DFT results

When BiAlO3 [R-3c] is calculated with r²SCAN, the me* is 0.44 m_0.